Crystal, Symmetry, Functional, r2SCAN mean plasma frequency ωp [eV]
As2 Ca1 Cu4, R3̄m, "r2SCAN, from the Fermi surface", 3.18